Calculations on a Hf atom (bonded to 6 O at 2.02 to 2.31 Å; 2.2 Å from the defect's centre; 1.3 Å into the amorphous HfO2 from the SiO2/HfO2 interface nearest the channel's upper face) at an O vacancy (charge +2; 0.1 Å into the amorphous HfO2 from the SiO2/HfO2 interface nearest the channel's upper face) in a stack of HfO$_2$/SiO$_2$ on a (001)-oriented silicon substrate with HSE06 hybrid DFT (remark: one small model of the interface; includes a wider rearrangement of the stack; atoms move off their sites) yield a ground-state IAO charge of Hf of 1.57 e.